Computed values

According to HSE06, tetragonal ZrOS has a calculated band gap of 1.7 eV. According to r2SCAN, ScZr2N2 in Immm has an energy of formation of -1.6 eV/atom. According to G0W0 from r²SCAN, rhombohedral LuGaB2O6 in R-3, No. 148 has a least direct gap by G0W0 from r2SCAN of 8.11 eV and an excess of the least direct gap over the band gap by G0W0 from r2SCAN of 0.19 eV. As measured, SnZnP2 (I-42d) has a bulk modulus of 69.4 GPa (chalcopyrite, 298 K). At the r2SCAN level, chalcopyrite SnZnP2 in I-42d, No. 122 shows a bulk modulus of 74 GPa. At the r2SCAN level, cubic MnHf in Fd-3m, No. 227 shows a net moment of 0.0 μB/atom. According to r2SCAN, TiMoB in Cmcm has a density of 7.04 g/cm³, an energy above competing phases of 3 meV/atom, a cohesive energy of 6.13 eV/atom and a states at Fermi level of 0.47 per eV per atom. According to the RPA on the volume (on r²SCAN's orbitals), tetragonal AlHg2AgTe4 in I-4, No. 82 has a volume by the RPA of 32.49 Å³ per atom. At the r2SCAN level, orthorhombic TiY2O5 in Pnma, No. 62 shows a density of 4.74 g/cm³, an energy above competing phases of -20 meV/atom and a cohesive energy of 7.13 eV/atom. At the r2SCAN level, NbRhSb in F-43m shows a density of 8.89 g/cm³, an energy above competing phases of 160 meV/atom, a cohesive energy of 5.25 eV/atom and a states at Fermi level of 0.63 per eV per atom. At the PBEsol+DMFT at 600 K with a fixed double counting, paramagnetic level, VCoSi in Pnma shows a paramagnet's gap by DMFT of 0.0 eV, a mass enhancement by DMFT of 1.39, an electronic heat capacity coefficient γ by DMFT, per formula unit of 3.8 mJ/(mol K²), an instantaneous local moment by DMFT of 1.915 μB and a lasting local moment by DMFT of 0.28 μB. At the r2SCAN level, the (110) surface of Bi2O2S in Pnnm (remark: perhaps lowered by a distortion) shows a surface energy of 0.6 J/m2. At the r²SCAN+rVV10 level, chalcopyrite LiGaTe2 in I-42d shows a shear modulus of 14 GPa and a Young's modulus of 37 GPa.